| crystal | case | functional | remark | result |
|---|---|---|---|---|
| an α-In2Se3-type monolayer of Ga2Se3 | at +2% biaxial strain, relaxed from a polar start, fourfold metal below and sixfold above | DFT-LDA | not checked against measurements | lattice const. 3.810 Å; distance between the top and bottom atomic planes 6.18 Å; height of the middle anion above the metals' mean 0.385 Å; out-of-plane 2D polarization (positive upward) -10.29 pC/m; step in the planar-averaged electrostatic potential, upper vacuum minus lower -1.163 V; mean in-plane 2D stress (positive if tensile) 2.42 N/m |
| Ta cluster with 5 atoms on Cu(111) | lowest-energy geometry found, no chemical reaction with the support | RPBE | the same calculation in r2SCAN+rVV10 missed its lab check; rests on an intact structure that is metastable against reacting with the surface | binding energy relative to separate adsorbed clusters of 3 and 2 atoms (positive if bound) 3.45 eV |
| gas-phase reaction TaEtF4 → TaHF4 + C2H4 | - | PBE0-D3(BJ) | - | absolute wavenumber of the transition state's imaginary normal mode 342 cm^-1; r‡(C···H), breaking 1.719 Å; r‡(Ta···C), breaking 2.439 Å; length of the incipient Ta-H bond at the first-order saddle point 1.806 Å |
| reaction MoH(NH2)Cp2* → Mo(NH2)Cp2* + H* on Mo/N-terminated β-Mo2N(001) | - | optB88-vdW//rev-vdW-DF2 | this method puts whole depositions too far uphill | reaction energy E_rxn, non-interacting separate adsorbates 0.07 eV |
| SF6 adsorbed on Si(100)-(2×1) with one NH2 and one H per dimer, all NH2 on the same side of the row | molecular adsorption, coverage 0.85 nm⁻² | rev-vdW-DF2//r2SCAN+rVV10 | not checked against measurements; at best metastable, as a reacted form is lower in r2SCAN+rVV10 | ΔE_ads (negative means binding) -0.17 eV |
| reaction Ru(PhEt)* + O* → Ru* + cyclo[C(CH2CH3)CH(O)CHCHCHCH]* on Ru(10-15) | PhEt: ethylbenzene | harmonic transition-state theory on RPBE//rev-vdW-DF2 | the barrier may be too low, as DFT didn't follow the whole path; a much lower path may exist; only an estimate, as no saddle converged | common logarithm of the rate constant of the forward reaction in s⁻¹ per site, at 200 °C and unit coverages -13.9; common logarithm of the rate constant of the forward reaction in s⁻¹ per site, at 300 °C and unit coverages -8.9; common logarithm of the rate constant of the forward reaction in s⁻¹ per site, at 400 °C and unit coverages -5.5; log10 of the reverse rate coefficient in s⁻¹ per surface site at 300 °C, for unit coverages of the reacting species 8.5 |
| cubic dititanium carbide | r2SCAN-relaxed structure | PBEsol + Boltzmann transport with a constant mean free path | the same calculation in r2SCAN missed its lab check | ordinary RH (295 K, B → 0) 3.62 ×10⁻¹⁰ m³/C |
| aqueous cleavage of the Si-N bond of Si(OH)3-NHSiH3 (a cluster model of silicon nitride) by HO2⁻ (keeping its O-O bond) | 3 added explicit waters, c(etchant) = 1 mol/L, along the associative path | r2SCAN-D4/SMD//B3LYP-D4 | this method missed its lab check | Gibbs free energy of the third intermediate (adduct) relative to the separated reactants at 25 °C 12.8 kJ mol⁻¹; relative Gibbs energy of the post-reaction complex (25 °C, separated reactants as zero) -32.8 kJ mol⁻¹ |